Calculated properties

Calculations on a (10-10)-oriented intermetallic Y6Ga2Al surface [P-62m, No. 189] (film thickness 6.7 Å) with HSE12s (remark: doubtful: it includes the strain energy of another functional's geometry) yield a surface formation energy of 1.1 J m⁻².
Calculations on a (010)-oriented intermetallic MgLa2Pt2Al3 surface [Cm, No. 8] (film thickness 4.3 Å) with r2SCAN yield a work function of 3.4 eV.
With PBEsol, we obtain for intermetallic TiNbCo5Al [P4/mmm, No. 123] a DOS within ~0.4 eV of EF of 0.618 states/eV per atom, a spin polarization around the Fermi energy of -19.72 % and a max. atomic spin moment ms of 0.488 Bohr magnetons.
Calculations on a Fe_{Bi} center in Ba2SnBiO6 (barium tin bismuth oxide) [Fm-3m, No. 225] (1 of 4 replaced) with PBEsol yield a DOS within ~0.4 eV of EF of 0.086 states/eV per atom, a spin polarization around the Fermi energy of -7.82 %, a total spin moment per cell of 4.78 Bohr magnetons and a max. atomic spin moment ms of 3.815 Bohr magnetons.
With RS-DDH, we obtain for a Te_{Br} center in Sr2H2BrI [P4mm, No. 99] (1 of 4 replaced) a theoretical largest eigenvalue gap in the neighborhood of the Fermi level of 2.499 eV, a theoretical electronic gap between occupied and empty levels of 1.812 eV, a total spin moment per cell of 0.999 Bohr magnetons and a max. atomic spin moment ms of 0.529 Bohr magnetons.
Calculations on intermetallic TiCuNiAl [F-43m, No. 216] with r2SCAN yield a mean atomic volume of 13 A^3/atom.
With r2SCAN+D3(BJ), we obtain for Hf4Se7Te [P3m1, No. 156] an a of 3.774 Å and a c of 25.18 Å.
With HSE06, we obtain for the (001) surface of YRh4Ge2 [P42/mnm] (9.6 Å film) (remark: doubtful: it includes the strain energy of another functional's geometry) a surface formation energy of 2.1 J m⁻².
With SOGGA, we obtain for Y2ZnSn [P21/m] a DOS within ~0.2 eV of EF of 1.028 states/eV per atom.
With MACE-MPA-0 (machine-learned potential), we obtain for O substituting for C in Ti3AuC [Pm-3m] (1 in 8) an energy of substitution of -4.1 eV.
With r2SCAN+D3(BJ), we obtain for the (100) surface of Y4Ga2O [I4/mmm] (9.0 Å film) (remark: doubtful: the cells may differ in a second way, such as a distortion that only some of them made, so their differences needn't come from the stated change) a work function of 2.8 eV.
With AM05, we obtain for TaNb3AsP3 [C2, No. 5] (remark: doubtful: it includes the strain energy of another functional's geometry) an enthalpy of formation of -1.0 eV atom⁻¹.